Computed values

amorphous Ta39Al14N47 (a-Ta39Al14N47) (non-spin-polarized, neighbour cutoff = sum of covalent radii + 0.45 Å) was studied in r2SCAN (remark: a learned potential made the glass), where its mean number of N neighbours of Ta equals 4.42 and its mean number of Ta neighbours of Ta equals 8.30.